Calculated properties

- ZrSiO4 [I41/amd], Y on Zr's site: DD-RSH-CAM shortest Y–O bond length, q = +1 2.14 angstrom, Y displacement from the ideal lattice site, charge state +1 0.22 angstrom, shortest Y–O bond length, q = 0 2.16 angstrom, Y displacement from the ideal lattice site, charge state 0 0.11 angstrom, shortest Y–O bond length, q = -1 2.24 angstrom, Y displacement from the ideal lattice site, charge state -1 0.00 angstrom